Computed values

the gas-phase protolysis MgCp2 + HCl → MgCpCl + CpH | ωB97X-D3(BJ) | length of the newly formed Mg–Cl bond in the first product 2.19 Å | Mayer bond index for the Mg-Cl bond formed in the first product 0.96 | Mg Hirshfeld charge (first product) 0.56 e | H-C bond length in the second product (bond formed by the reaction) 1.11 Å | MBO(H–C) for the new bond in the second product 0.92